r2SCAN gives FeAlGe (I4mm) a hyperbolic bandwidth of 0.20 eV, a metric chroma (C*) of 1, a CIELAB L* of 77, a red–green coordinate a* of 0.00, a b* of -1 and a minimum plasma energy over polarizations of 1.76 eV.
r²SCAN+rVV10 gives Ba3La2Ge2Se4 (R3m) a hyperbolic bandwidth of 0.12 eV, a metric chroma (C*) of 9, a CIELAB L* of 53, a red–green coordinate a* of 9, a b* of 1 and a minimum plasma energy over polarizations of 0.65 eV.
r2SCAN predicts that CuSc6S8 (Fm-3m) has a hyperbolic bandwidth of 0.00 eV, a metric chroma (C*) of 15, a CIELAB L* of 49, a red–green coordinate a* of 15, a b* of 3 and a minimum plasma energy over polarizations of 4.04 eV.
r2SCAN predicts that marcasite-type nickel diantimonide has a hyperbolic bandwidth of 0.00 eV, a metric chroma (C*) of 1, a CIELAB L* of 84, a red–green coordinate a* of 0.00, a b* of 0.0 and a minimum plasma energy over polarizations of 4.40 eV.
r2SCAN gives ordered ScTe0.5S0.5 (R3m) a hyperbolic bandwidth of 0.00 eV, a metric chroma (C*) of 11, a CIELAB L* of 67, a red–green coordinate a* of 6, a b* of 8 and a flat-surface absorptance averaged over the solar spectrum of 53 %.
r2SCAN predicts that Be12SiB6 (Pmm2) has a hyperbolic bandwidth of 0.00 eV, a metric chroma (C*) of 10, a CIELAB L* of 58, a red–green coordinate a* of 8, a b* of -5 and a minimum plasma energy over polarizations of 2.68 eV.
r2SCAN predicts that WC-type tantalum arsenide has a hyperbolic bandwidth of 0.00 eV, a metric chroma (C*) of 4, a CIELAB L* of 75, a red–green coordinate a* of 0.00, a b* of 4 and a minimum plasma energy over polarizations of 1.68 eV.
r2SCAN gives In9O8 (Fm-3m) a hyperbolic bandwidth of 0.00 eV, a metric chroma (C*) of 16, a CIELAB L* of 56, a red–green coordinate a* of 1, a b* of -16 and a minimum plasma energy over polarizations of 2.47 eV.
r2SCAN gives LaNiO3 (R-3c) a hyperbolic bandwidth of 0.00 eV, a metric chroma (C*) of 10, a CIELAB L* of 57, a red–green coordinate a* of 0.00, a b* of 10 and a minimum plasma energy over polarizations of 3.01 eV.
r2SCAN gives iridium ditelluride (IrTe2) (Pnma) a hyperbolic bandwidth of 0.16 eV, a metric chroma (C*) of 1, a CIELAB L* of 78, a red–green coordinate a* of -1, a b* of -1 and a minimum plasma energy over polarizations of 0.89 eV.
r2SCAN predicts that La4GaTe3 (P2/c) has a hyperbolic bandwidth of 0.00 eV, a metric chroma (C*) of 11, a CIELAB L* of 60, a red–green coordinate a* of 5, a b* of 10 and a minimum plasma energy over polarizations of 2.39 eV.
r2SCAN gives PtZnSn (F-43m) a hyperbolic bandwidth of 0.00 eV, a metric chroma (C*) of 39, a CIELAB L* of 88, a red–green coordinate a* of -1, a b* of 39 and a minimum plasma energy over polarizations of 8.10 eV.
r2SCAN gives DyThNi4 (Pmmm) a hyperbolic bandwidth of 0.00 eV, a metric chroma (C*) of 3, a CIELAB L* of 82, a red–green coordinate a* of -1, a b* of 3 and a minimum plasma energy over polarizations of 2.86 eV.
r2SCAN gives Sc2Si3 (P6/mmm) a hyperbolic bandwidth of 0.00 eV, a metric chroma (C*) of 2, a CIELAB L* of 76, a red–green coordinate a* of 2, a b* of -1 and a minimum plasma energy over polarizations of 3.58 eV.
r2SCAN gives MnPtAl (P63/mmc) a hyperbolic bandwidth of 0.00 eV, a metric chroma (C*) of 6, a CIELAB L* of 79, a red–green coordinate a* of 0.00, a b* of 6 and a minimum plasma energy over polarizations of 6.29 eV.
r2SCAN predicts that Ti9O2N4 (P-3c1) has a hyperbolic bandwidth of 0.00 eV, a metric chroma (C*) of 2, a CIELAB L* of 75, a red–green coordinate a* of 0.00, a b* of 2 and a minimum plasma energy over polarizations of 2.71 eV.